Calculated properties

rev-vdW-DF2 run on reaction Ru(PhEt)(chd)(g) + 5 CH3CH2OH(g) → Ru(s) + 5 CH3CHO(g) + 7 C2H4(g), PhEt: ethylbenzene, chd: 1,3-cyclohexadiene (remark: this method missed its lab check, putting depositions too far uphill) finished: reaction energy without zero-point or thermal corrections = 6.04 eV, reaction free energy at 200 °C with each gas at 1 bar = 0.12 eV, reaction free energy at 300 °C with each gas at 1 bar = -0.94 eV, reaction free energy at 400 °C with each gas at 1 bar = -1.99 eV
RPBE//rev-vdW-DF2 run on the reaction MoF6(g) + 3 H2(g) → Mo(s) + 6 HF(g) (remark: this method missed its lab check, putting depositions too far uphill) finished: reaction energy without zero-point or thermal corrections = 1.14 eV, reaction free energy at 200 °C with each gas at 1 bar = -0.07 eV, reaction free energy at 300 °C with each gas at 1 bar = -0.39 eV, reaction free energy at 400 °C with each gas at 1 bar = -0.71 eV